Ti2MoRu [Fm-3m, no. 225]; HSE06 (remark: doubtful: it includes the strain energy of another functional's geometry); heat of formation: -0.43 eV per atom
Al3NPAs [Imm2, no. 44], -0.5% axial strain in the [010] direction; PET-OMat-S (machine-learned potential); average lattice thermal conductivity at 300 K: 21.75 W/(m K); directionally averaged lattice thermal conductivity at 300 K without isotope scattering: 21.75 W/(m K)
4Hb-TaS2 [P6_3/mmc, no. 194]; r2SCAN+D3(BJ); density of electronic states g(E) within roughly 0.4 eV on either side of the Fermi level: 0.511 states/eV per atom
beta-BeO, +2% axial strain in the [110] direction; PET-MAD-S 1.6 (machine-learned potential); E_strain: 3.046 meV atom⁻¹; uniaxial normal stress (compression negative): 6.851 GPa
HfTi2SiC4 [P3m1]; LDA; atomic volume: 12.5 A^3/atom
AgZn2AlS4 [I-42m, no. 121]; PET-MAD-S 1.6 (machine-learned potential); atomic volume: 20.4 A^3/atom
VNbC2 [P-6m2, no. 187]; HSE06; heat of formation: -0.41 eV per atom
B11 TiAg [P4/nmm, no. 129], applied [100]–[001] shear of +2.4%; HSE06; softest optical mode frequency at q = 0 (negative if unstable): 86.01 cm⁻¹